Computed values

With HSE, we obtain for interstitial O next to interstitial O in HfZrO4 in Pc (polar orthorhombic phase, Hf and Zr in alternate (001) planes, charge -1, spin 1/2, about C1 symmetry, nucleus: O with 1 O at 2.01 Å, 2 Zr at 2.06 to 2.10 Å and 1 Hf at 2.31 Å, part of the defect, 2.01 Å from the atom with the most spin) (remark: this charge is never the stable one) a ¹⁷O A-tensor eigenvalue of smallest magnitude of -24.6 MHz, an oxygen-17 hyperfine interaction tensor eigenvalue with the middle absolute value of -24.7 MHz, an oxygen-17 hyperfine interaction tensor eigenvalue farthest from zero of -208 MHz and a core contribution to the ¹⁷O Fermi contact term of 52.4 MHz.

With HSE, we obtain for B_Si-F_i in low quartz (silicon dioxide) (charge -1, spin 1/2, about C1 symmetry, nucleus: O with 2 Si at 1.68 to 1.85 Å, 2.01 Å from the atom with the most spin) a ¹⁷O A-tensor eigenvalue of smallest magnitude of 73.0 MHz, an oxygen-17 hyperfine interaction tensor eigenvalue with the middle absolute value of 73.2 MHz, an oxygen-17 hyperfine interaction tensor eigenvalue farthest from zero of -183 MHz and a core contribution to the ¹⁷O Fermi contact term of 73.1 MHz.